a single Hf_Si defect in the first atomic layer of Ti₅Si₃(0001) (Si/Ti termination) was studied in BEEF-vdW on rescaled rev-vdW-DF2 geometries (remark: the same calculation in rev-vdW-DF2 missed its lab check on pure metals), where its energy to replace one silicon atom with hafnium using the elemental solids as reservoirs equals 2.76 eV and its segregation energy ΔE_seg referenced to a like site 5.1 Å beneath the surface (negative values favour this site) equals -1.11 eV.

The reaction Ge-S + H2S → Ge-SH + H-S of one molecule with one Ge-S bond in GeS₂ glass (unreacted molecule beside one Ge–S bond (2.15 Å, chosen for a low saddle-point energy), Ge under attack 3-fold coordinated by S, leaving S 2-fold by Ge at 105° to the bond) was studied in r2SCAN+rVV10 (remark: a learned potential made the glass), where its interatomic distance from the attacked Ge center to the leaving-group S equals 2.20 Å, its interatomic distance from the attacked Ge center to the S of the reacting molecule equals 2.43 Å, its distance between the S of the molecule and the transferred H equals 1.35 Å and its interatomic distance between the departing S and the migrating H equals 4.52 Å.

Within transition-state theory with Eckart tunneling on ωB97M-V//ωB97X-D3(BJ), VCl₄ + SiF₂ → V(SiClF₂)Cl₃ (insertion, gas phase) (remark: this method missed its lab check on rates; overstated, as the saddle lies below the reactants; may be far slower at low pressure) is found to have a common logarithm of the high-pressure limiting rate coefficient in cm³ molecule⁻¹ s⁻¹ at 100 °C of -13.5, a common logarithm of the high-pressure limiting rate coefficient in cm³ molecule⁻¹ s⁻¹ at 200 °C of -13.6, a common logarithm of the high-pressure limiting rate coefficient in cm³ molecule⁻¹ s⁻¹ at 300 °C of -13.6 and a common logarithm of the high-pressure limiting rate coefficient in cm³ molecule⁻¹ s⁻¹ at 400 °C of -13.6.

Within rev-vdW-DF2, the band of the antisymmetric Ga-C stretch of CH3 bonded to Ga (one mode per cell) at the reacting site before the step O-GaMe2* + H2O → O-GaMe(OH)* + CH4 (earlier: GaMe3 binds at O-H and loses Me as CH4) on a-InGaZnO₄ (6.9 OH/nm²) (1.2 nm² supercell) (remark: one small patch, and a learned potential made the glass) is found to have a bond length averaged over the stretching bonds of 1.965 Å.

Within rev-vdW-DF2//r2SCAN+rVV10, the reaction H2(g) → H* + H* (dissociative adsorption) at two atoms of one trimer (bare As and bare As) on InAs (111)B (clean, 2x2 reconstruction) (surface cell area 1.92 nm²) (remark: not checked against measurements) is found to have a ΔE_ads before reaction (negative if bound) of -0.03 eV and an energy change on going from the separated reactants to the product of 0.26 eV.

Within r2SCAN+rVV10, CF on clean anatase TiO₂(101) (non-dissociative adsorption, θ = 0.86 nm⁻²) (remark: a self-trapped state could be lower; the gap nearly closes, so it's sensitive to the cell and method; at best metastable, as a reacted form is lower in r2SCAN+rVV10; a bond of the surface opens) is found to have a shortest C(adsorbate)-Ti(surface) bond length of 2.31 Å, a shortest C(adsorbate)-O(surface) bond length of 1.23 Å and a maximum change in C–F bond length upon adsorption of 0.066 Å.

the aqueous cleavage of the Si-O bond of Si(OH)3-OH by water (helped by NH4⁺) (3 further explicit waters, etchant at 1 mol/L, associative path) was studied in ωB97M-V/C-PCM//B3LYP-D4 (remark: this method missed its lab check; the change with temperature is unreliable), where its log10 of the Eyring rate constant per bond (s⁻¹) at 80 °C and 1 M etchant equals -4.0.

An ordered monolayer of the carboxylic acid C13H26O2 (R-COOH → RCOO* + ½ H2, R = dodecyl) on bare WC(0001), ending in W was studied in BEEF-vdW on rev-vdW-DF2 geometries (remark: this kind of calculation missed its lab check; at one density or more, a carboxylate has bent over, and binds through its carbon too), where its SAM packing density with the lowest energy per adsorbate (3.9 vs 4.55 vs 5.47) equals 3.90 molecules/nm².

Within PBEsol on HSE06 geometries, Be on C's site next to Sn on C's site in C [Fd-3m] (charge +1, spin 1/2, about Cs symmetry, nucleus: Sn with 6 C at 1.97 to 2.28 Å and 1 Be at 2.08 Å, part of the defect, 2.0 Å from the atom with the most spin) is found to have a site spin magnetisation (Voronoi-cell integration) of 0.028 electrons.

Within r²SCAN, C substituting for Si at the coincidence interface of tetragonal MoSi₂(110) with N-terminated wurtzite AlN(0001̄) (solute coverage 1 atom per 0.71 nm², 4:9 coincidence cell, 0.1° rotation, AlN strained -2.8% and -3.1%) (remark: not checked against measurements; an idealized interface, with no sites tried inside the AlN; the solute relaxes over 1 Å off that site) is found to have a segregation energy at the most stable site, relative to a substitutional site in bulk MoSi₂ (negative = favorable segregation) of -1.69 eV.

the reactant complex of the gas-phase abstraction Rh(Me-amd)(CO)2 + O → Rh(CH3NC(CH2)NCH3)(CO)2 + OH (triplet; Me-amd: N,N'-dimethylacetamidinate) was studied in PW6B95-D3(BJ)//ωB97X-D3(BJ) (remark: not checked against measurements), where its enthalpy relative to the separated reactants at 298 K equals -97.2 kJ mol⁻¹.

Within optB86b-vdW on r2SCAN geometries, La dissolved in AlOs [#221] (Δμ_i ≤ 0 and vacancy E_f ≥ 0 as the only bounds on the rich limits, no limits from other compounds) (remark: the same calculation in r2SCAN missed its lab check; this route is in doubt) is found to have an equilibrium activation energy for diffusion by the Os vacancy mechanism, relative to its most stable site (Os-rich limit) of 3.81 eV, an equilibrium E_a for Al-vacancy-assisted diffusion from the ground-state site, Os-rich of 5.56 eV, an equilibrium E_a for Os-vacancy-assisted diffusion from the ground-state site, Al-rich of 3.08 eV and an equilibrium activation energy for diffusion by the Al vacancy mechanism, relative to its most stable site (Al-rich limit) of 7.77 eV.

Rh(MeCp)(chd) adsorbed on Rh(111) precovered with 10.2 H per nm² (1.57 nm² cell, chd: 1,3-cyclohexadiene) was studied in rev-vdW-DF2, where its net charge of the adsorbed species by Bader analysis equals 0.27 e, its adsorption-induced work function change equals -1.55 eV and its upper end of the adsorbate's harmonic vibrational spectrum equals 3129 cm^-1.

A Si atom (bonded to 2 O at 1.64 to 1.66 Å, 1 C at 1.97 Å and 1 Si at 2.52 Å; 1.3 Å from the defect's centre; 0.8 Å into the amorphous SiO2 from the interface) at an O vacancy with added H (charge -1; 0.8 Å into the amorphous SiO2 from the interface) in a stack of heterostructure of SiO₂ on 4H-SiC with (112̄0) substrate orientation was studied in PBEsol ΔSCF on HSE06 geometries (remark: atoms' shifts narrowly missed their lab check; one small model of the interface; its carriers may lie in a trap of the stack's own; the passivant doesn't stay bonded at the defect; the frozen core made Si's shifts 12% too large in test molecules), where its Si 2p core-level shift (CLS) referenced to the same atom in the defect-free cell equals -1.18 eV, its initial-state component of the Si 2p CLS vs. the same atom in the defect-free cell equals -0.73 eV and its screening part of the defect-induced Si 2p core-level shift (same atom, with vs. without the defect) equals -0.45 eV.

A C substitutional on O in beta-Ga₂O₃ [#12] (3-coordinated O site (2 tetrahedral Ga neighbours), q = -1, spin-polarized with 1 unpaired electron, phonon–free-carrier scattering excluded, N_defect = 1×10²⁰ cm⁻³) was studied in r2SCAN + T-matrix and Boltzmann transport (remark: this method missed its lab check on dopants that give free carriers; the defect's scattering is probably a little low; leaves out scattering by the defect's spin or reorientation; the longest shear waves are probably too slow), where its ⟨τ_ph-def⁻¹⟩ at 1 THz equals 0.073 ns⁻¹.

Within HSE, an N atom (bonded to 2 Si at 1.80 Å and 1 Ga at 1.96 Å; 0.0 Å from the defect's centre; 1.1 Å into the amorphous Si3N4 from the interface at the metal face (0001) of Al0.25Ga0.75N) at an N dangling bond (backed by two Si and one Ga) (charge 0; spin moment 1 μB; 1.1 Å into the amorphous Si3N4 from the interface at the metal face (0001) of Al0.25Ga0.75N) in a stack of Si₃N₄/Al₀.₂₅Ga₀.₇₅N structure with polar interfaces (remark: one small model of the interface) is found to have a q_IAO(N) in the ground state of -0.76 e.

Within RPBE//r2SCAN+rVV10, the reaction O-SiCl3* + H2 → O-SiHCl2* + HCl (co-reactant's ligand exchange; following O-H* + SiCl4 → O-SiCl3* + HCl; the grafted Si is bonded to one O of the surface) on (101) surface of α-cristobalite SiO₂ with 4.9 Q³ silanols per nm² (1.63 nm² surface cell) (remark: not checked against measurements) is found to have a pre-reaction adsorption energy (negative = energetically favorable) of 0.07 eV, a ΔE_rxn (separated reactants → separated products) of 0.63 eV, an energy of the separated products relative to the separated reactants for the best site identified of 0.59 eV, a reaction energy from isolated reactants to adsorbed products (before desorption) of 0.70 eV and a gaseous product desorption energy of -0.07 eV.

Within r2SCAN+rVV10 with HSE06 band edges, a Pb substitutional on In in AlAs₄In₃ [#215] (ordered phase of the alloy, optimal growth conditions for incorporation, chemical potentials of -0.17 eV (Pb) and -0.72 eV (In) relative to their elemental references) (remark: not checked against measurements) is found to have a formation energy at the VBM for charge state +1 of -0.04 eV and a defect formation energy E^f for a mid-gap Fermi level of 0.48 eV.

Within r2SCAN with semicore states, an O atom (bonded to 3 In at 2.04 to 2.07 Å) in amorphous ternary oxide containing indium and zinc in a mole ratio of 5 to 1 (pristine structure from quench run 3) (remark: such values missed their lab check; a learned potential made the glass) is found to have a ¹⁷O quadrupole coupling constant (C_Q) of 5.05 MHz.

Within r²SCAN, zb-Zn₀.₆₇Mg₀.₃₃O with 8.33% of the cations replaced by Li and 4.17% of the O sites left vacant for charge compensation (0 GPa, Zn₂₈Mg₁₆Li₄O₄₆ quasirandom supercell, single configuration) (remark: not checked against measurements) is found to have a lattice constant a of 4.562 Å.

Within r²SCAN, interstitial O next to interstitial O in beta-Si3N4 [P63/m] (net spin 1 μB at charge -1 and 0 μB at charge -2) (remark: such energies were too low in their lab check) is found to have a vertical transition energy for radiative electron capture, initial charge state -1 of 1.59 eV and a vertical optical transition energy for hole ionization at q = -1 of 3.39 eV.

the reaction SiH₃Cl* → SiH₃* + Cl* on Ni-terminated δ-Ni₂Si(100) (axes b < a < c) precovered with 2.9 PF₃ per nm² (1.05 nm² surface supercell) was studied in r2SCAN+rVV10//rev-vdW-DF2 (remark: not checked against measurements; an adsorbed state may be short-lived; it may split as it lands; the layer rearranges into a higher form than its reference, and a lower one may exist), where its reaction energy for separately adsorbed reactants and products equals -0.52 eV.

Within binary-encounter-Bethe (BEB) theory on G0W0 levels//ωB97X-D3(BJ), gaseous ZnMe(NSi2H6) (name: (disilylamido)(methyl)zinc) (remark: this method missed its lab check) is found to have a maximum total electron-impact ionization cross section of 16.3 Å².

the reaction SiH3CH3* → SiH2CH3* + H* on Si-terminated TaSi2(10-12) precovered with 6.5 I per nm² (1.53 nm² cell) was studied in optB88-vdW//rev-vdW-DF2 (remark: the same calculation in rev-vdW-DF2 missed its lab check on clean surfaces' barriers; the barrier may be far too high, as the path may not begin at the reactant's lowest pose; the surface itself rearranges; the layer rearranges into a higher form than its reference, and a lower one may exist; the search may have missed a lower arrangement of the layer; the barrier may be far too high, as the top wasn't joined to the reactant; getting through the layer probably has a higher barrier; no saddle, as the path falls straight to the products), where its maximum energy along the proposed reaction path, relative to the gas-phase reactant equals 1.16 eV.

H-free amorphous silicon oxycarbide (9% C) with one extra Ge atom (E_F at midgap) was studied in r²SCAN (remark: not checked against measurements; the glass is a bond-switching model; no lower charge was tried), where its equilibrium charge state equals 0.00 e.

the reaction Ru(acac)2(CO)2* → Ru(CH3C(O)CC(CH3)O)(acac)(CO)2* + H* on Al-terminated RuAl(100) precovered with 11.2 H per nm² (1.61 nm² cell, acac: acetylacetonate) was studied in rev-vdW-DF2 (remark: this method missed its lab check on clean surfaces' barriers; the barrier may be far too high, as the path may not begin at the reactant's lowest pose), where its transition-state energy relative to the adsorbed reactant equals 2.05 eV and its transition-state destabilisation relative to the clean surface, both energies referenced to the gas (positive = less stable) equals 0.08 eV.

Mg on Si's site next to Si on C's site in 4H-SiC [P63mc] (on the hexagonal site of Si and the quasi-cubic site of C, net spin 1 μB at charge +1 and 0 μB at charge 0, in a metastable form at charge 0) was studied in r²SCAN (remark: it has rearranged away from the named sites; one charge is never the lowest (negative U); such values missed their lab check), where its full width at half maximum of the emission band at 0 K for electron capture at charge +1 equals 0.37 eV.

the reaction MoCp2* + H* → Mo(Cp)* + CpH* on Si-terminated Mo5Si3(110) was studied in RPBE//rev-vdW-DF2 (remark: this method puts whole depositions too far uphill), where its reaction energy for separately adsorbed reactants and products equals -0.87 eV.

Within PBE0-D3(BJ)/SMD//B3LYP-D4, the aqueous cleavage of the In-P bond of In(OH)2(H2O)-PH2 (a cluster model of InP) by OH⁻ (3 further explicit waters, etchant at 1 mol/L, hydrolysis) (remark: this method missed its lab check; includes the metal's uptake of water; the metal may hold too few waters) is found to have a ΔG_rel of the first saddle point vs. separated reactants, In-P bond breaking, 25 °C of 72.7 kJ mol⁻¹ and an intermediate Gibbs energy measured from the separated reactants, with the bond broken and no new group other than water on the metal, 25 °C of 59.1 kJ mol⁻¹.

Within PBEsol ΔSCF on HSE06 geometries, an O atom (bonded to 2 Si at 1.60 Å with an angle of 158°; 4.2 Å from the defect's centre; 3.0 Å into the amorphous SiO2 from the SiO2/HfO2 interface nearest the channel's upper face) at a Si dangling bond (backed by two Si and one Ge) with added F (charge 0; 0.2 Å into the amorphous SiO2 from the Si0.5Ge0.5/SiO2 interface at the channel's upper face) in a stack of Si₀.₅Ge₀.₅(001) channel strained to Si with HfO₂/SiO₂ as gate dielectric (remark: atoms' shifts narrowly missed their lab check; one small model of the interface; the alloy is an ordered stand-in) is found to have an O 1s core-level shift (CLS) referenced to the same atom in the defect-free cell of -0.04 eV, an initial-state component of the O 1s CLS vs. the same atom in the defect-free cell of -0.06 eV and a screening part of the defect-induced O 1s core-level shift (same atom, with vs. without the defect) of 0.02 eV.

Within rev-vdW-DF2, an ordered monolayer of the carboxylic acid C13H10O2 (R-COOH → RCOO* + ½ H2, R = biphenyl-4-yl) on pristine (0001) facet of Co (3.17 molecules per square nanometre, with 1 in the computational cell) (remark: not checked against measurements; uncertain by about 0.2 μB) is found to have an adsorption-induced change in the spin magnetic moment of the ferromagnetic slab of -0.1 μB per molecule.

the F-43m InAs host with mercury incorporated at 3.12% of the indium lattice positions (5.6×10²⁰ cm⁻³) (periodically repeated neutral impurity, at the pure host's r2SCAN+rVV10 lattice constants, SOC not included) was studied in LAK on r2SCAN geometries (remark: the same calculation in HSE06 missed its lab check), where its calculated change in E_g with doping (host-like valence edge to host-like conduction edge) equals -0.087 eV.